Computed values

| formula | symmetry | case | theory | remark | threshold defect concentration (lowering the lattice thermal conductivity at 300 K by 10%) [cm⁻³] | threshold defect concentration (lowering the lattice thermal conductivity at 300 K by 50%) [cm⁻³] |
|---|---|---|---|---|---|---|
| 3C-SiC | F-43m | Al on C's site, charge +3, 2 unpaired electrons, Al relaxed off the site, like an interstitial beside a vacancy, no free-carrier scattering | r2SCAN + T-matrix and Boltzmann transport | this method missed its lab check on dopants that give free carriers; the defect's scattering is probably a little low; leaves out scattering by the defect's spin or reorientation; may not be converged in the phonon mesh | 1.9e+18 | 3.6e+19 |